DFT results

| Compound | Symmetry | Theory | Remark | Result |
|---|---|---|---|---|
| Ba₃FeTa₂O₉ | P3̄m1, #164 | r2SCAN+U | - | largest local moment 3.51 Bohr magnetons; magnetisation μ0M 0.00 T; energy gain of the FM state over the most stable alternative spin configuration -1 meV per magnetic atom |
| Co₂Ge | Pnma, #62 | DFT (r2SCAN) | the magnetic order is undecided | largest local moment 1.21 Bohr magnetons; magnetisation μ0M 0.58 T; absolute spin polarisation at the Fermi level 44 %; energy gain of the FM state over the most stable alternative spin configuration 3 meV per magnetic atom |